First-principles data

Compound; Symmetry; System; Method; Remark; Result
C; Fd-3m; Be on C's site next to O on C's site, charge +1, spin 1/2, about Cs symmetry, nucleus: C with 4 C at 1.53 to 1.55 Å, 2.42 Å from the atom with the most spin; r2SCAN on HSE06 geometries; in a test radical the isotropic part was over 25% off the all-electron value; "isotropic ¹³C hyperfine coupling a 16.1 MHz; axial ¹³C hyperfine coupling b (A∥ = a + 2b) 4.76 MHz"
4H-silicon carbide; -; F interstitial next to Ti incorporated on the Si sublattice, 4H polytype, charge 0, spin 1/2, on the quasi-cubic site of Si, about Cs symmetry, nucleus: C with 4 Si at 1.88 to 1.90 Å, 5.05 Å from the atom with the most spin; PBEsol on HSE06 geometries; this charge is never the stable one; "isotropic ¹³C hyperfine coupling a 18.3 MHz; axial ¹³C hyperfine coupling b (A∥ = a + 2b) 1.14 MHz; net spin on the atom (in its Voronoi cell) 0.013 electrons"